DFT results

Q: What does HSE06 fit to orders, Monte Carlo give for Pd₃NiO₆ (Pbam) (transition: Néel) (remark: from a model that lacks a coupling along its rows)?
A: The Néel temperature TN from a fit to HSE06 energies of magnetic orderings is 11 K.